When largely disordered Ni3Hf on top of amorphous ZrO2, with 7 O/nm² at the interface is calculated with r2SCAN with HSE06 band edges (remark: a learned potential made the glass; doubtful), the hole barrier is 3.675 eV.

We ran r2SCAN on TiPt8 on a Si (111) substrate and found that its interface energy is -0.73 J/m².